crystal & space group & method & Reuss bulk modulus at 300 K by PBEsol [GPa] \\
\hline
AuCu3-type YIn3 & - & PBEsol, Reuss's bound at 300 K & 58.7 \\
BaRh4Sb12 & Im-3 & PBEsol, Reuss's bound at 300 K & 91.4 \\